DFT results

We ran transition-state theory on ωB97M-V//r2SCAN+rVV10 on bis(ethylcyclopentadienyl)ruthenium adsorbed on a full inhibitor layer of HCOOH (bound by HCOOH + OH* → CHO2* + H2O; 4.1 per nm²) on a-SiO₂ with a surface OH coverage of 4.1 per nm² (10 Pa gas pressure, 1.45 nm² cell) (remark: not checked against measurements; one patch of a glass that a learned potential made; the slab has a lower form; with estimated vibrations) and found that its common logarithm of the fraction of sites occupied by the intact molecule at equilibrium at 250 °C, disregarding reactions is -6.1.